At the hybrid DFT (HSE06) level, tetragonal CaRh2GaSi (space group I4mm, No. 107) (15 GPa) shows a D(E) averaged from about 0.2 eV below to about 0.2 eV above EF of 0.319 states/eV per atom.
According to TASK, HfZrAg2 (space group P4mm) has a D(E) averaged from about 0.2 eV below to about 0.2 eV above EF of 0.494 states/eV per atom and an average Fermi velocity of 4.898 10⁵ m/s.
According to DFT-LDA, cubic Ti3W5 (space group Im-3m, No. 229) has a D(E) averaged from about 0.2 eV below to about 0.2 eV above EF of 1.211 states/eV per atom.
At the r2SCAN+rVV10 level, orthorhombic GeSiC (space group Imm2, No. 44) (under uniaxial strain of -1.5% in the [100] direction) shows a D(E) averaged from about 0.2 eV below to about 0.2 eV above EF of 0.078 states/eV per atom, an energy relative to the unstrained structure of 2.603 meV/atom and a uniaxial stress σ (positive in tension) of -3.773 GPa.
At the DFT (PBEsol) level, hexagonal close-packed titanium (+4.5% shear, axes [11-20] and [1-100]) shows a D(E) averaged from about 0.2 eV below to about 0.2 eV above EF of 1.183 states/eV per atom, an average Fermi velocity of 2.653 10⁵ m/s, an energy relative to the unstrained structure of 5.894 meV/atom and a shear stress of 2.018 GPa.
At the HISS+SOC level, tetragonal Mg6AuAg (space group I4/mmm, No. 139) shows a D(E) averaged from about 0.2 eV below to about 0.2 eV above EF of 0.256 states/eV per atom.
According to TPSS, PtCd3 (space group Pmmm) (on the lattice of PtAu3) has a D(E) averaged from about 0.2 eV below to about 0.2 eV above EF of 0.278 states/eV per atom and an average Fermi velocity of 10.61 10⁵ m/s.
At the hybrid DFT (HSE06) level, cubic Pd3Si (space group Pm-3m, No. 221) (constrained to the Ni3Si lattice) shows a D(E) averaged from about 0.2 eV below to about 0.2 eV above EF of 0.154 states/eV per atom and an average Fermi velocity of 3.575 10⁵ m/s.
According to DFT (r2SCAN), HfVW2 (space group F-43m) has a D(E) averaged from about 0.2 eV below to about 0.2 eV above EF of 1.192 states/eV per atom, an average Fermi velocity of 4.781 10⁵ m/s, a ħω_p (directional average) of 7.238 eV and a product of resistivity and electron mean free path, averaged over directions of 5.213 10⁻¹⁶ Ω m².
According to PBEsol+SOC, cubic Zr3SnH (space group Pm-3m, No. 221) has a D(E) averaged from about 0.2 eV below to about 0.2 eV above EF of 1.129 states/eV per atom.
According to hybrid DFT (HSE06), tetragonal Ca4CdAs (space group P4/mmm, No. 123) has a D(E) averaged from about 0.2 eV below to about 0.2 eV above EF of 0.324 states/eV per atom.
According to DFT (PBEsol), hexagonal Zr4InO2S (space group P-6m2, No. 187) has a D(E) averaged from about 0.2 eV below to about 0.2 eV above EF of 0.603 states/eV per atom, a G_VRH of 76.53 GPa, a Hill Young's modulus EH of 197.9 GPa, an elastic stiffness coefficient c11 of 240.6 GPa, an elastic stiffness coefficient c12 of 95.37 GPa and an elastic stiffness coefficient c13 of 130.7 GPa.
At the AM05 level, monoclinic Ir2Rh2Cu (space group Cm, No. 8) (20 GPa) shows a D(E) averaged from about 0.2 eV below to about 0.2 eV above EF of 0.915 states/eV per atom.
According to DFT-LDA, hexagonal Mg3Rh2PtIn3 (space group P-62m, No. 189) has a D(E) averaged from about 0.2 eV below to about 0.2 eV above EF of 0.453 states/eV per atom.
At the HISS level, orthorhombic Mo2PtAu (space group Cmmm, No. 65) (constrained to the Nb2PtAu lattice) shows a D(E) averaged from about 0.2 eV below to about 0.2 eV above EF of 0.712 states/eV per atom and an average Fermi velocity of 4.309 10⁵ m/s.
According to hybrid DFT (HSE06), tetragonal tungsten digermanide (space group I4/mmm, No. 139) (under uniaxial strain of -0.75% in the [100] direction) has a D(E) averaged from about 0.2 eV below to about 0.2 eV above EF of 0.114 states/eV per atom, an energy relative to the unstrained structure of 0.899 meV/atom and a uniaxial stress σ (positive in tension) of -2.557 GPa.
According to DFT (PBEsol), tetragonal MgAuZn2Se4 (space group I-42m, No. 121) (-1.2% (001) biaxial strain) has a D(E) averaged from about 0.2 eV below to about 0.2 eV above EF of 0.540 states/eV per atom, an energy relative to the unstrained structure of 0.872 meV/atom and an average in-plane stress (tensile positive) of -0.565 GPa.
According to HSE03, LaYMn2Ru2P4 (space group C222) has a D(E) averaged from about 0.2 eV below to about 0.2 eV above EF of 0.361 states/eV per atom.
At the WC level, MgPtSi (space group F-43m) shows a D(E) averaged from about 0.2 eV below to about 0.2 eV above EF of 0.445 states/eV per atom and an average Fermi velocity of 8.833 10⁵ m/s.
At the DFT (r2SCAN) level, orthorhombic nickel monophosphide (space group Cmcm, No. 63) (remark: doubtful: the average over energy may be far from the value at the Fermi level itself, and can even change the other way) shows a D(E) averaged from about 0.2 eV below to about 0.2 eV above EF of 0.389 states/eV per atom.
At the hybrid DFT (HSE06) level, Ti3MoRu2 (space group P4/mmm) shows a D(E) averaged from about 0.2 eV below to about 0.2 eV above EF of 0.523 states/eV per atom, a G_VRH of 89.23 GPa, a Hill Young's modulus EH of 236.2 GPa, an elastic stiffness coefficient c11 of 371.0 GPa, an elastic stiffness coefficient c12 of 176.9 GPa and an elastic stiffness coefficient c13 of 127.8 GPa.
According to hybrid DFT (HSE06), trigonal ScTi3Sb2P2 (space group P3m1, No. 156) has a D(E) averaged from about 0.2 eV below to about 0.2 eV above EF of 0.397 states/eV per atom.
According to hybrid DFT (HSE06), Ti2PdSi2 (space group Immm) has a D(E) averaged from about 0.2 eV below to about 0.2 eV above EF of 0.538 states/eV per atom, a G_VRH of 92.72 GPa, a Hill Young's modulus EH of 235.4 GPa, a Poisson's ratio (Voigt–Reuss–Hill average) of 0.269, a longitudinal sound velocity vl (polycrystalline) of 7.116 km s⁻¹ and a polycrystalline shear wave velocity of 3.998 km s⁻¹.
At the hybrid DFT (HSE06) level, orthorhombic TiIrPtAu (space group Pmmm, No. 47) shows a D(E) averaged from about 0.2 eV below to about 0.2 eV above EF of 0.163 states/eV per atom and an average Fermi velocity of 5.119 10⁵ m/s.